r²SCAN molecular dynamics run on rearranged form of bare monoclinic HfO2(001), then modified (O replaced by 2 F: 5.7 per nm²), recoil ejection of HfF4 from the surface, kick along the outward normal to the group HfF4 as a whole with ligands that it shared with its neighbours, which has 3 Hf-O and 3 F-Hf bonds to the surface and whose Hf lies 1.69 Å below the highest atom, 1.06 nm² cell at 0 K, one trajectory after a recoil of 11.91 eV (remark: may be off, as the trajectory didn't conserve energy well) finished: net spin moment inside the atomic spheres of the HfF4 at 209.25 fs = 0.00 μB